First-principles data

Q: What does r2SCAN give for ⅔ Sb + ⅓ H on Si(111) at +1.4% strain?
A: The ionisation potential Ip is 4.98 eV and the electron affinity is 4.32 eV.